Calculated properties

Within ωB97M-V/SMD//B3LYP-D4, the second intermediate in the aqueous cleavage of the Si-O bond of Si(OSiH3)F2-OSiH3 (a cluster model of SiO2) by HF2⁻ (1 further explicit water, etchant at 1 mol/L, associative path; at this point: adduct) is found to have a Si-O Wiberg bond order (bond to the leaving group) of 0.53, an intrinsic atomic orbital charge on the central Si of 1.95 e and an intrinsic atomic orbital charge on the leaving O of -0.97 e. Within ωB97M-V/SMD//B3LYP-D4, intermediate 2 for H3O⁺-promoted hydrolysis of the Si–O bond of Si(OH)2F–OSi(OH)3, a cluster model of SiO2, in water (1 further explicit water, etchant at 1 mol/L, associative path; at this point: adduct) is found to have a Si-O Wiberg bond order (bond to the leaving group) of 0.36, an intrinsic atomic orbital charge on the central Si of 1.97 e and an intrinsic atomic orbital charge on the leaving O of -0.82 e. Within ωB97M-V/SMD//B3LYP-D4, the fourth intermediate in the aqueous cleavage of the Si-O bond of SiF3-OGa(OH)2(H2O) (a cluster model of a silicate of Ga) by H3PO4 (3 further explicit waters, etchant at 1 mol/L, associative path; at this point: adduct) is found to have a Si-O Wiberg bond order (bond to the leaving group) of 0.46, an intrinsic atomic orbital charge on the central Si of 1.94 e and an intrinsic atomic orbital charge on the leaving O of -0.81 e. the first transition state in the aqueous cleavage of the Si-O bond of Si(CH3)(OH)2-OSi(OH)3 (a cluster model of a low-k organosilicate) by HF2⁻ with NH4⁺ (3 further explicit waters, etchant at 1 mol/L, its parts already together, associative path; at this point: Si-F forms and 2 H transfers) was studied in ωB97M-V/SMD//B3LYP-D4, where its Si-O Wiberg bond order (bond to the leaving group) equals 0.70, its intrinsic atomic orbital charge on the central Si equals 1.81 e, its intrinsic atomic orbital charge on the leaving O equals -1.01 e and its Si-F Wiberg bond order (forming bond) equals 0.23. Within ωB97M-V/SMD//B3LYP-D4, the first intermediate in the aqueous cleavage of the Si-O bond of SiF3-OSi(OH)3 (a cluster model of SiO2) by H3PO4 (1 further explicit water, etchant at 1 mol/L, associative path; at this point: adduct) is found to have a Si-O Wiberg bond order (bond to the leaving group) of 0.68, an intrinsic atomic orbital charge on the central Si of 2.04 e and an intrinsic atomic orbital charge on the leaving O of -1.02 e. Within ωB97M-V/SMD//B3LYP-D4, the second transition state in the aqueous cleavage of the Si-O bond of Si(OSiH3)(OH)2-OSiH3 (a cluster model of SiO2) by water (no further explicit waters, etchant at 1 mol/L, associative path; at this point: Si-O breaks and H transfer) is found to have a Si-O Wiberg bond order (bond to the leaving group) of 0.36, an intrinsic atomic orbital charge on the central Si of 1.90 e and an intrinsic atomic orbital charge on the leaving O of -0.97 e. Within ωB97M-V/SMD//B3LYP-D4, intermediate 2 for water attack cleaving the Si–O bond of SiF3–OSiH3, a cluster model of SiO2, in aqueous solution (1 further explicit water, in pure water, associative path; at this point: adduct) is found to have a Si-O Wiberg bond order (bond to the leaving group) of 0.40, an intrinsic atomic orbital charge on the central Si of 2.04 e and an intrinsic atomic orbital charge on the leaving O of -0.85 e. the intermediate in the aqueous cleavage of the Si-O bond of Si(CH3)(OH)2-OSiH3 (a cluster model of a low-k organosilicate) by water (6 further explicit waters, in pure water, associative path; at this point: adduct) was studied in ωB97M-V/SMD//B3LYP-D4, where its Si-O Wiberg bond order (bond to the leaving group) equals 0.46, its intrinsic atomic orbital charge on the central Si equals 1.77 e and its intrinsic atomic orbital charge on the leaving O equals -1.01 e. Within ωB97M-V/SMD//B3LYP-D4, the third transition state in the aqueous cleavage of the Si-O bond of SiF3-OSi(OH)3 (a cluster model of SiO2) by water (helped by F⁻) (3 further explicit waters, etchant at 1 mol/L, associative path; at this point: H transfer) is found to have a Si-O Wiberg bond order (bond to the leaving group) of 0.44, an intrinsic atomic orbital charge on the central Si of 1.95 e and an intrinsic atomic orbital charge on the leaving O of -0.92 e. Within ωB97M-V/SMD//B3LYP-D4, the third intermediate in the aqueous cleavage of the Si-O bond of SiF3-OSi(OH)3 (a cluster model of SiO2) by acid hydrolysis with H3O⁺ (4 further explicit waters, etchant at 1 mol/L, associative path; at this point: adduct) is found to have a Si-O Wiberg bond order (bond to the leaving group) of 0.30, an intrinsic atomic orbital charge on the central Si of 2.05 e and an intrinsic atomic orbital charge on the leaving O of -0.85 e. the first transition state in the aqueous cleavage of the Si-O bond of SiF3-OAl(OH)2(H2O) (a cluster model of a silicate of Al) by HF2⁻ (3 further explicit waters, etchant at 1 mol/L, associative path; at this point: Si-F forms) was studied in ωB97M-V/SMD//B3LYP-D4, where its Si-O Wiberg bond order (bond to the leaving group) equals 0.88, its intrinsic atomic orbital charge on the central Si equals 2.07 e, its intrinsic atomic orbital charge on the leaving O equals -1.06 e and its Si-F Wiberg bond order (forming bond) equals 0.14.